1. NH adsorbed on the Ru(10-15) surface with 8.9 preadsorbed NH per nm², lateral cell area: 1.35 nm²: rev-vdW-DF2 (remark: the layer rearranges into a higher form than its reference, and a lower one may exist) d<sub>min</sub>(N–Ru), adsorbate N to surface Ru 1.98 Å, N–H bond distance in the adsorbate 1.03 Å